Computed values

alpha-quartz SiO2 in P3221, Zr on Si's site next to Zr on Si's site, net spin 1 μB at charge +1 and 0 μB at charge 0
functional: HSE06 + one-dimensional multiphonon theory
remark: it has rearranged away from the named sites; the pair isn't bound at some charges; one vibration describes it poorly; from an extrapolated curve; other routes probably dominate; such values missed their lab check badly, and real capture can be far faster
σp (direct multiphonon, 300 K, q = 0): 4e-19 cm²
σp (direct multiphonon, 150 K, q = 0): 2e-21 cm²
σp (direct multiphonon, 450 K, q = 0): 3e-18 cm²
direct multiphonon rate coefficient for hole capture at T = 300 K into the defect with initial charge q = 0: 2.3e-12 cm³/s
local Arrhenius activation energy of the cross-section for capturing a hole at charge 0, near 300 K: 0.15 eV

zinc-blende GaP in F-43m, vacancy of Ga, net spin 3 μB at charge 0 and 2 μB at charge -1
functional: DD-r2SCAN + one-dimensional multiphonon theory with HSE06 coupling
remark: the spin is unsure; from an extrapolated curve; other routes probably dominate; such values missed their lab check badly, and real capture can be far faster
σp (direct multiphonon, 300 K, q = -1): 1.6e-15 cm²

bixbyite In2O3 in Ia-3, As on O's site, net spin 1 μB at charge +4 and 0 μB at charge +3
functional: HISS + one-dimensional multiphonon theory with HSE06 coupling
remark: it has rearranged away from the named sites; one charge is never the lowest (negative U); from an extrapolated curve; such values missed their lab check badly, and real capture can be far faster
direct non-radiative multiphonon capture cross-section for electrons at 300 K, defect initially in charge state +4: 1.1e-14 cm²

zinc-blende SiGe in F-43m, Sb on Si's site next to a vacancy of Si, an ordered alloy, net spin 1 μB at charge 0 and 2 μB at charge -1
functional: r2SCAN + one-dimensional multiphonon theory with HSE06 coupling
remark: the same atoms are lower as another defect; the spin is unsure; from an extrapolated curve; other routes probably dominate; such values missed their lab check badly, and real capture can be far faster
direct non-radiative multiphonon capture cross-section for electrons at 300 K, defect initially in charge state 0: 4.6e-21 cm²
σp (direct multiphonon, 300 K, q = -1): 3.6e-24 cm²

gallium nitride (GaN), Al–Li complex (Al_Ga–Li_Ga), net spin moment: 2 μB for charge 0, 1 μB for charge -1
functional: DD-r2SCAN + one-dimensional multiphonon theory with HSE06 coupling
remark: from an extrapolated curve; near or past the s-wave limit, so it only shows fast capture; such values missed their lab check badly, and real capture can be far faster
σp (direct multiphonon, 300 K, q = -1): 2.3e-13 cm²

silicon (Si), Ir substitutional (Ir_Si), net spin moment: 1 μB for charge 0, 0 μB for charge -1
functional: r2SCAN + one-dimensional multiphonon theory with HSE06 coupling
remark: one charge would lose its carrier to a band; such values missed their lab check badly, and real capture can be far faster
direct non-radiative multiphonon capture cross-section for electrons at 300 K, defect initially in charge state 0: 2.5e-16 cm²

monoclinic zirconium dioxide in P2_1/c, vanadium dopant on a Zr site, net spin moment: 1 μB for charge 0, 2 μB for charge -1
functional: HSE06 + one-dimensional multiphonon theory
remark: the carrier changes its orbital on the way; the host also self-traps holes; from an extrapolated curve; other routes probably dominate; such values missed their lab check badly, and real capture can be far faster
σp (direct multiphonon, 300 K, q = -1): 5.5e-20 cm²
σp (direct multiphonon, 150 K, q = -1): 2.1e-20 cm²
σp (direct multiphonon, 450 K, q = -1): 2.2e-19 cm²
direct multiphonon rate coefficient for hole capture at T = 300 K into the defect with initial charge q = -1: 3.5e-13 cm³/s
local Arrhenius activation energy of the cross-section for capturing a hole at charge -1, near 300 K: 0.07 eV

aluminum nitride (AlN), C dopant on an Al site (C_Al), net spin moment: 0 μB for charge +1, 1 μB for charge 0
functional: HISS + one-dimensional multiphonon theory with HSE06 coupling
remark: one vibration describes it poorly; the carrier changes its orbital on the way; from an extrapolated curve; near or past the s-wave limit, so it only shows fast capture; such values missed their lab check badly, and real capture can be far faster
direct non-radiative multiphonon capture cross-section for electrons at 300 K, defect initially in charge state +1: 3.1e-13 cm²